Simulation summary

## Ru2Al3 [I4/mmm], dissolved Cr, rich limits set by the pure elements or spontaneous vacancies, ignoring other compounds
DFT (r2SCAN) results
remark: this method missed its lab check; this route is in doubt
equilibrium activation energy of diffusion by Ru vacancies, from its most stable site (Ru-rich): 6.74 eV
equilibrium activation energy of diffusion by Al vacancies, from its most stable site (Ru-rich): 2.87 eV
equilibrium activation energy of diffusion by Ru vacancies, from its most stable site (Al-rich): 3.80 eV
equilibrium activation energy of diffusion by Al vacancies, from its most stable site (Al-rich): 6.31 eV

## RuSi [No. 221], Ni impurity, rich limits set by the pure elements or spontaneous vacancies, ignoring other compounds
RPBE on r2SCAN geometries results
remark: the same calculation in r2SCAN missed its lab check; this route is in doubt
equilibrium activation energy of diffusion by Ru vacancies, from its most stable site (Ru-rich): 4.41 eV
equilibrium activation energy of diffusion by Ru vacancies, from its most stable site (Si-rich): 3.72 eV